formula & symmetry & system & method & remark & E$_f$ [eV per atom] \\
\hline
HfZrNi$_2$Si$_2$Ge$_2$ & Pmm2, No. 25 & 1/1 superlattice & MS1 & doubtful: it includes the strain energy of another functional's geometry & -0.56 \\
Rb$_2$Pt$_3$Se$_2$S$_2$ & Cmmm, No. 65 & 2/2 superlattice & PET-OMat-S (machine-learned potential) & - & -0.69 \\
LaYScGaC & Pmmm & 3 + 3 superlattice & r2SCAN & - & -0.55 \\
α-silver aluminium oxide & - & - & MACE-MPA-0 (machine-learned potential) & - & -2.09 \\
MnRuP$_4$ & P2/m, No. 10 & - & PET-OMat-S (machine-learned potential) & - & -0.54 \\
Mg$_3$Cd$_3$Se$_2$Te$_4$ & Cm, No. 8 & - & PET-OMat-S (machine-learned potential) & - & -0.76 \\
Mn2N & Pnnm & - & PBEsol & - & -0.43 \\
Eu$_2$Ir$_3$Pt & R$\bar{3}$m, No. 166 & - & r2SCAN & - & -0.74 \\